First-principles data

HSE06 hybrid DFT predicts that a complex of a N substitutional on O and a C substitutional on O in monoclinic gallium(III) oxide (in its lowest form at each charge) (remark: not checked against measurements) has a hydrostatic strain-induced shift in formation energy for charge state q = +1 at ΔV/V = -1.5%, with E_F at the valence band maximum of 105 meV, a hydrostatic strain-induced shift in formation energy for charge state q = +1 at ΔV/V = +1.5%, with E_F at the valence band maximum of -108 meV, a formation energy at -2% (001) biaxial strain relative to the unstrained crystal, charge state +1, Fermi level at the valence band maximum of 112 meV, a formation energy at +2% (001) biaxial strain relative to the unstrained crystal, charge state +1, Fermi level at the valence band maximum of -21 meV, a formation energy change ΔE_form at the VBM for defect charge +1 (uniaxial stress ∥ [100], -1% strain) of -48 meV and a formation energy change ΔE_form at the VBM for defect charge +1 (uniaxial stress ∥ [100], +1% strain) of 55 meV.

HSE06 hybrid DFT predicts that a Fe substitutional on Si in β-silicon carbide (in its lowest form at each charge) (remark: the spin is unsure; not checked against measurements) has a hydrostatic strain-induced shift in formation energy for charge state q = +1 at ΔV/V = -1.5%, with E_F at the valence band maximum of 5 meV, a hydrostatic strain-induced shift in formation energy for charge state q = +1 at ΔV/V = +1.5%, with E_F at the valence band maximum of -7 meV, a change in defect formation energy at -2% biaxial strain in the (001) plane, most favorable orientation, charge state +1, Fermi level at the VBM of 36 meV, a change in defect formation energy at +2% biaxial strain in the (001) plane, most favorable orientation, charge state +1, Fermi level at the VBM of 98 meV, a change in defect formation energy at -1% strain under uniaxial stress along [110] for charge state +1, most favorable orientation, Fermi level at the VBM of 58 meV and a change in defect formation energy at +1% strain under uniaxial stress along [110] for charge state +1, most favorable orientation, Fermi level at the VBM of 29 meV.

HSE06 hybrid DFT gives the C interstitial in c-silicon (in its lowest form at each charge) a hydrostatic strain-induced shift in formation energy for charge state q = -1 at ΔV/V = -1.5%, with E_F at the valence band maximum of 54 meV, a hydrostatic strain-induced shift in formation energy for charge state q = -1 at ΔV/V = +1.5%, with E_F at the valence band maximum of -55 meV, a change in defect formation energy at -2% biaxial strain in the (001) plane, most favorable orientation, charge state -1, Fermi level at the VBM of -420 meV, a change in defect formation energy at -1% strain under uniaxial stress along [110] for charge state -1, most favorable orientation, Fermi level at the VBM of -196 meV and a change in defect formation energy at +1% strain under uniaxial stress along [110] for charge state -1, most favorable orientation, Fermi level at the VBM of -114 meV.

HSE06 hybrid DFT predicts that a Be substitutional on Ga in alpha-gallium(III) nitride (in its lowest form at each charge) (remark: not checked against measurements) has a hydrostatic strain-induced shift in formation energy for charge state q = -1 at ΔV/V = -1.5%, with E_F at the valence band maximum of -134 meV, a hydrostatic strain-induced shift in formation energy for charge state q = -1 at ΔV/V = +1.5%, with E_F at the valence band maximum of 124 meV, a formation energy at -2% (001) biaxial strain relative to the unstrained crystal, charge state -1, Fermi level at the valence band maximum of -357 meV, a formation energy at +2% (001) biaxial strain relative to the unstrained crystal, charge state -1, Fermi level at the valence band maximum of 157 meV, a formation energy change ΔE_form at the VBM for defect charge -1 (uniaxial stress ∥ [100], -1% strain) of -94 meV and a formation energy change ΔE_form at the VBM for defect charge -1 (uniaxial stress ∥ [100], +1% strain) of 17 meV.

HSE06 hybrid DFT gives Li on Zn's site next to a vacancy of O in InGaZnO4 (P2/m) (with its cations ordered, in its lowest form at each charge) (remark: not checked against measurements) a hydrostatic strain-induced shift in formation energy for charge state q = +1 at ΔV/V = -1.5%, with E_F at the valence band maximum of -22 meV, a hydrostatic strain-induced shift in formation energy for charge state q = +1 at ΔV/V = +1.5%, with E_F at the valence band maximum of -2 meV, a formation energy at -2% (001) biaxial strain relative to the unstrained crystal, charge state +1, Fermi level at the valence band maximum of -16 meV, a formation energy at +2% (001) biaxial strain relative to the unstrained crystal, charge state +1, Fermi level at the valence band maximum of -49 meV, a formation energy change ΔE_form at the VBM for defect charge +1 (uniaxial stress ∥ [100], -1% strain) of 12 meV and a formation energy change ΔE_form at the VBM for defect charge +1 (uniaxial stress ∥ [100], +1% strain) of -18 meV.